Calculated properties

Task: estimate the DFT (r2SCAN) result for Zn2Zr3O8 (space group P63mc).
Answer: volume 12.6 Å³/atom

Task: estimate the r²SCAN+rVV10 result for Y₉In₃N₂ (space group P3̄m1).
Answer: formation energy -0.94 eV/atom

Q: What does HSE06 (on a learned potential's structures, which DFT didn't relax again where its forces were small, with any size correction from that potential's own relaxations, and in HSE06's lattice) give for FeTiTaO₆ (space group P4₂nm) (ion: O, by: vacancy, directions: 3) (remark: here with no correction for the supercell's size)?
A: The migration barrier for O by vacancies in all three directions, by HSE06 is 1.56 eV.

Q: What does the study of adsorption in BEEF-vdW (on RPBE's structures) give for the (10-10) surface of Ti2CP (space group P63/mmc)?
A: The spread of the adsorption energy of H over BEEF-vdW's ensemble is 0.08 eV, the spread of the adsorption energy of OH over BEEF-vdW's ensemble is 0.29 eV and the spread of the adsorption energy of H less that of OH over BEEF-vdW's ensemble is 0.33 eV.

Q: What does DFT (r2SCAN) give for the Y₂Ge₃O₉(101̄0) surface (space group P6₃/mcm)?
A: The surface energy is 0.71 J/m2.

Q: What does r²SCAN+rVV10 give for NiAl₁₅Sb₁₂As₄ (space group R3m)?
A: The volume is 27.1 Å³/atom.

Task: estimate the DFT (r2SCAN) result for Ca₁₆RuSi₇O₃₂ (space group P1).
Answer: bulk modulus 108 GPa

Q: What does DFT-PBEsol give for ZrNi₂Si₃ (space group I4/mmm)?
A: The formation energy is -0.79 eV/atom.

Q: What does DFT (r2SCAN) give for ThScGe₄ (space group Amm2)?
A: The bulk modulus is 90 GPa.

Task: estimate the band alignment (HSE06, as a correction to r²SCAN+rVV10) result for the (010) surface of CuCdGaS3 (space group Cm).
Answer: margin for making hydrogen at pH 7 by HSE06 -0.14 eV, margin for making oxygen at pH 7 by HSE06 0.38 eV and limiting margin for splitting neutral water by HSE06 at the most stable face -0.14 eV

Q: What does r²SCAN+rVV10 give for Ba₂Ni₂Ga (space group P3̄m1)?
A: The shear modulus is 9 GPa and the Young's modulus is 25 GPa.

Q: What does r²SCAN+rVV10 give for Na₆MgTi₃Si₂O₈(PO₄)₄ (space group P1)?
A: The magnetic moment is 0.00 μB/atom.

Task: estimate the DFT (r2SCAN) result for LuScRh₈B₈ (space group P4̄m2).
Answer: density 9.19 g/cm³, energy above competing phases 40 meV/atom, cohesive energy 6.24 eV/atom and states at Fermi level 0.46 per eV per atom

Q: What does DFT (r2SCAN) give for CaMgO₂ (space group R3̄m)?
A: The shear modulus is 90 GPa and the Young's modulus is 221 GPa.

Q: What does DFT (r2SCAN) give for the Ti₂Ta₂C₃(001) surface (space group C2/m)?
A: The adsorption energy of H by r2SCAN is -1.32 eV, the adsorption energy of Cl by r2SCAN is -3.22 eV and the adsorption energy of H less that of Cl by r2SCAN is 1.90 eV.

Task: estimate the r²SCAN+rVV10 result for the AgCu₂AsTe₄(103) surface (space group I4̄2m).
Answer: work function 5.09 eV